{"compound": "Ba-Sr compound Ba₂Sr₇", "space_group": "P3̄m1, #164", "system": "(101̄0) surface, 11.6 Å thin film", "method": "DFT-HSE06", "work function φ [eV]": 2.39}